Task: estimate the HSE result for Ru_Zn in wurtzite ZnO (charge 0, spin 2, about Cs symmetry, nucleus: Zn with 4 O at 1.96 to 1.97 Å, 3.15 Å from the atom with the most spin, mean of 2 alike).
Answer: ⁶⁷Zn electric quadrupole coupling e²qQ/h -4.37 MHz, η_EFG 0.65, net unpaired spin inside the atomic Voronoi polyhedron 0.011 electrons, local s-channel spin population (PAW-sphere projection) -0.001 electrons and d contribution to the site's PAW-sphere spin magnetisation 0.005 electrons